Computed values

## P63/mmc Cr2AlC(0001) on Pm-3m CsAu(110)
r²SCAN+rVV10 results
smallest cross-interface atomic separation: 2.66 Å
interface dipole: 2.50 eV

## InBi(001)/ZnSiN₂(100) junction
r²SCAN+rVV10 results
smallest cross-interface atomic separation: 2.37 Å
interface dipole: -0.58 eV

## cubic TaN(100)/MgTe(101̄0) junction
r²SCAN+rVV10 results
smallest cross-interface atomic separation: 2.14 Å
interface dipole: -1.34 eV

## Ni₃C(011̄2)/GeSe(100) junction
r²SCAN+rVV10 results
smallest cross-interface atomic separation: 2.27 Å
interface dipole: 0.34 eV